Simulation summary

## a-InGaO (In:Ga = 2:1), O atom (bonded to 2 In and 1 Ga; 2.62 Å from the defect) at an O vacancy (charge +2; the missing O was bonded to 2 In and 2 Ga; nearest metals Ga at 2.2 Å, In at 2.6 Å, In at 2.7 Å, Ga at 2.7 Å and Ga at 3.4 Å)
DFT (r2SCAN) results
remark: such values missed their lab check; a learned potential made the glass
quadrupole coupling C_Q of ¹⁷O: 5.72 MHz
field-gradient asymmetry η: 0.48